Calculated properties

Compound; System; Functional; Remark; Result
an adlayer of CH3 on Mo(111); 1.2 nm² cell; rev-vdW-DF2; -; "work function for an areal density of 7.5 adsorbates per nm² 3.88 eV; average Bader charge per adsorbate at a coverage of 7.5 nm⁻² -0.49 e; work function for an areal density of 9.2 adsorbates per nm² 4.30 eV; average Bader charge per adsorbate at a coverage of 9.2 nm⁻² -0.45 e; work function for an areal density of 10.0 adsorbates per nm² 4.35 eV; average Bader charge per adsorbate at a coverage of 10.0 nm⁻² -0.44 e"
a-InGaZnO (In:Ga:Zn = 5:1:6); O atom (bonded to 3 In and 1 Zn at 2.01 to 2.29 Å), defect-free, quenched sample 2; r2SCAN; "such values missed their lab check; a learned potential made the glass"; "¹⁷O QCC (C_Q) 2.14 MHz; EFG tensor asymmetry 0.75"
a-InGaZnO (In:Ga:Zn = 1:3:6); "In atom (neighbours O at 2.09, 2.13, 2.14, 2.23 and 2.26 Å; nearest metal Zn at 3.26 Å; 2.48 Å from the defect) at an O vacancy (charge +1; the missing O was bonded to 1 In, 2 Ga and 1 Zn; nearest metals Ga at 1.7 Å, Zn at 1.9 Å, In at 2.5 Å, Ga at 2.7 Å and Ga at 3.0 Å)"; r2SCAN; "a learned potential made the glass; it may ionize in a larger cell; this form is never the stable one in HSE06"; "s-projected atomic spin population (PAW sphere) 0.015 electrons; p-orbital spin population in the atom's PAW sphere 0.001 electrons; l = 2 spin population in the atom's PAW augmentation sphere 0.002 electrons"
AlN(101̄0) surface with each top-layer Al capped by one NH₂ and each top-layer N by one H; "band of the Al-N stretch of NH2 bonded to Al (mixed with the motion of the slab's own bonds; the lower in wavenumber of 2 such; 2 modes per cell) at the reacting site before the step N-H* + MoO2Cl2 → N-MoO2Cl* + HCl, 0.9 nm² cell"; rev-vdW-DF2; -; average length of the stretching bonds 1.844 Å